When an antipolar Pbca ZrO2 (100) slab in vacuum (6 cation layers) (indexed on a 10.1 × 5.3 × 5.1 Å cell, at +3% biaxial strain, bare) is calculated with r2SCAN+rVV10 (remark: not checked against measurements; it may have no barrier to the lower form; only metastable), the average cation Bader charge in cation layer 1 from the surface (averaged over both surfaces) is 2.58 e, the average cation Bader charge in cation layer 2 from the surface (averaged over both surfaces) is 2.66 e and the average cation Bader charge in cation layer 3 from the surface (averaged over both surfaces) is 2.68 e.